Calculated properties

With WC, we obtain for a sheet of TiSe2 (two layers, parallel, Se over Ti) (remark: doubtful) an ionization energy of 6.00 eV.